Simulation summary

| compound | space group | system | functional | remark | highest optical phonon frequency at Γ [cm^-1] |
|---|---|---|---|---|---|
| Nb3As | Pm-3n, cubic | - | DFT (r2SCAN) | doubtful; without LO-TO splitting | 266 |
| In2CO | R-3m, rhombohedral | - | MACE-MPA-0 (machine-learned potential) | without LO-TO splitting | 500 |
| YCo2Si2 | I4/mmm, tetragonal | - | DFT (r2SCAN) | without LO-TO splitting | 410 |
| CaBi2HfO6 | R3 | -3.6% biaxial strain in the (0001) plane | DFT (PBEsol) | without LO-TO splitting | 666 |
| Y2Ir2In | Immm | - | PET-OMat-S (machine-learned potential) | without LO-TO splitting | 183 |
| L12 trititanium aluminide | - | - | DFT (r2SCAN) | without LO-TO splitting | 300 |
| Pb2TeI2 | R-3m, rhombohedral | - | r2SCAN+rVV10 | without LO-TO splitting | 118 |
| SrAuSb | P-6m2, hexagonal | -1.6% [11-20] uniaxial strain | DFT (r2SCAN) | without LO-TO splitting | 155 |